DFT results

GGA-PBEsol predicts that Al_Fe (next to 6 Fe and 5 Ge) in Fe₃Ge₂ (space group P-6m2) (16.7% Al substitution) has an electronic DOS in a window of about ±0.4 eV centered on the Fermi energy of 0.762 states/eV per atom, a near-E_F spin polarization of -27.48 %, a total spin moment per cell of 7.538 Bohr magnetons and a highest spin moment of any atom of 2.241 Bohr magnetons. GGA-PBEsol gives neutral Agᵢ in Ca₃Ag₃P₂As (space group P3) (supercell of 27 atoms) a maximum atomic displacement in the host lattice of 1.100 Å. GGA-PBE gives a neutral Ta vacancy in rock-salt TaC (space group Fm-3m) (32-atom cell) an average outward breathing displacement of the defect's nearest neighbours of 0.018 Å and a maximum atomic displacement in the host lattice of 0.067 Å. r2SCAN meta-GGA predicts that the (11-20) surface plane of manganese monoantimonide (MnSb) (space group P6₃/mmc) (6.0-Å-thick slab) has a net magnetic moment μ of 1.8 μ_B/atom. GGA-PBE predicts that neutral V_Ta (site 2 of 4) in Ta₅NbN₆ (space group P-6) (supercell of 36 atoms) has an electronic DOS in a window of about ±0.4 eV centered on the Fermi energy of 0.197 states/eV per atom. GGA-PBEsol gives the (110) surface of CoCuAl2 (space group P4/mmm) (6.1 Å film) a net magnetic moment μ of 0.0 μ_B/atom. GGA-PBE predicts that GeSiN2O (space group Cm) has a mean bond length at the Si site for 4-fold coordination of 1.724 Å. rSCAN gives the ordered AlAs₀.₅P₀.₅(11-20) surface (space group P3m1) (7.8-Å-thick slab) a calculated min. direct gap of 2.049 eV.